DFT results

O4SiTi (space group Pmma, orthorhombic); DFT (PBE) (remark: without LO-TO splitting); highest optical phonon frequency at Γ: 1128 cm^-1
BiLi7O6 (space group R3, rhombohedral), lattice fixed to that of Li7NbO6; PET-OMAD-S (machine-learned potential); VRH shear modulus G: 60.74 GPa; Young's modulus (Voigt–Reuss–Hill average): 154.0 GPa; single-crystal elastic constant C11: 183.8 GPa; single-crystal elastic constant C12: 64.19 GPa; single-crystal elastic constant C13: 79.15 GPa; single-crystal elastic constant C33: 181.7 GPa